Within DFT-PBEsol, a single Ag adatom on monolayer h-BN (remark: the same calculation in r2SCAN+rVV10 missed its lab check on barriers) is found to have an Ea for hopping along the fast-diffusion direction of 0.011 eV.
Within HSE06 ΔSCF, an O atom (bonded to 3 Al at 1.77 to 1.99 Å; 2.5 Å from the defect's centre; 4.2 Å into the amorphous Al2O3 from the interface at the N face (000-1) of GaN) at interstitial H (charge -1; 4.2 Å into the amorphous Al2O3 from the interface at the Ga face (0001) of GaN) in a stack of Al2O3/GaN(0001) interface (remark: atoms' shifts narrowly missed their lab check; one small model of the interface; the glass has partly ordered) is found to have an O 1s binding energy shift with respect to the same atom without the defect of -1.05 eV.
A C atom (in C4H12InN2; bonded to 3 H and N; C-N 1.46 Å; one of 2 alike) of the adsorbed product of the step O-H* + In(NMe2)3 → O-In(NMe2)2* + HNMe2 on hydroxylated w-ZnO(0001) with a bridging OH coverage of 5.6 nm⁻² (adsorbed at an areal density of 0.92/nm²) was studied in PBEsol ΔSCF on r²SCAN+rVV10 geometries (remark: its lab check passed, but had no case like this; the slab has an unscreened polarization field; the slab's own field lowers the top's lines by roughly 0.2 eV against the substrate's; the product may have lower forms), where its C 1s BE (vs. E_vac of the adsorbate-free surface, one-point calibration to experiment) equals 288.80 eV.
An O atom (neighbours Ga at 1.86 Å (which has 4 O), In at 2.09 Å (5 O), In at 2.19 Å (6 O); 2.49 Å from the defect) at interstitial H (charge -1; as H on metal; nearest metals Zn at 1.6 Å, In at 1.9 Å, Ga at 2.5 Å, Ga at 3.0 Å and Ga at 3.4 Å) in amorphous InGaZnO_x (In/Ga/Zn molar ratio 1/1/2) was studied in LAK ΔSCF on r²SCAN geometries (remark: not checked against measurements; a learned potential made the glass; usually not the lowest form at this charge; includes a lasting rearrangement of the glass; without the cell's charged background, about 0.2 eV higher per unit of positive charge), where its EB(O 1s) − ⟨EB(O 1s, defect-free film)⟩ equals -0.42 eV.
Within r²SCAN-D4/SMD//B3LYP-D4, H3PO4-assisted hydrolysis of the Ge-H bond in Ge(GeH3)3-H, a Ge cluster model, in water (adduct-free direct pathway, 1 M etchant, 3 added explicit waters) (remark: this method missed its lab check; the change with temperature is unreliable; ωB97M-V's barriers for Ge and SiGe are far above those from measured etch rates) is found to have a log₁₀(k_TST/s⁻¹) per bond (80 °C, [etchant] = 1 M) of -9.9 and a log₁₀(k_TST/s⁻¹) per bond (160 °C, [etchant] = 1 M) of -7.5.
Within DFT-HSE06, a pair made of oxygen-site nitrogen and oxygen-site nitrogen in anatase (titanium dioxide) (charge -1, spin 1/2, about C1 symmetry, nucleus: O with 3 Ti at 1.93 to 1.99 Å, 2.76 Å from the atom with the most spin) (remark: this charge is never the stable one) is found to have a principal component of A(¹⁷O) with the smallest absolute value of -3.84 MHz, an oxygen-17 hyperfine interaction tensor eigenvalue with the middle absolute value of -4.02 MHz, a ¹⁷O HFC principal value Aii (greatest in magnitude) of -19.3 MHz and a core-polarization contribution to the ¹⁷O isotropic hyperfine coupling constant of 4.21 MHz.
the elementary step MoCl2* + * → MoCl* + Cl* on Mo5Si3(110) with Si termination was studied in harmonic transition-state theory on rev-vdW-DF2 (remark: this method missed its lab check on barriers; the barrier may be too low, as DFT didn't follow the whole path), where its log10 k_fwd (s⁻¹) at 200 °C equals 0.5, its log10 k_fwd (s⁻¹) at 300 °C equals 2.8, its log10 k_fwd (s⁻¹) at 400 °C equals 4.4 and its log10(k_rev/s⁻¹) at 300 °C, per site at unit coverages equals 4.2.
an individual Pb atom on an uncovered GaN(10-10) substrate was studied in HSE06+D3(BJ)//r²SCAN+rVV10 (remark: the same calculation in r2SCAN+rVV10 missed its lab check on metal adatoms), where its Eb of the adatom relative to the free atom (negative = bound) equals -2.744 eV.